Calculated properties

crystal; symmetry; functional; E_f [eV per atom]
NbLiNa2Si4O12; P2_1; r²SCAN; -2.82
La2SbN; C2/c; r2SCAN+rVV10; -1.50
AlNi5P; P4/mmm; LDA; -0.60
Ga5Bi3O12; P1; r²SCAN; -1.79
Rh4Sr2B; I4/mmm; r²SCAN; -0.15
InBa3O; Pm-3m; r²SCAN; -1.40
RhNiFe2As8; P-1; r²SCAN; -0.28
Li2Zr5N6; R-3m; r²SCAN; -1.69
Zr3Mg2N5; I4/mmm; r²SCAN; -1.67
Dy5CoB6O18; P-3; r²SCAN; -3.10
Nb7Ba8K8AsS32; Pm; HSEsol; -1.53
Ta21Se4S5; C2/m; r2SCAN+rVV10; -0.54
cadmium metagermanate ilmenite; R-3; r²SCAN; -1.63
Cu15BeB16PSe31; P1; PBEsol; -0.14
Na24AuV7Cl48; C2/m; HSE06; -1.78
Au5MgBa3; Pmmn; r²SCAN; -0.76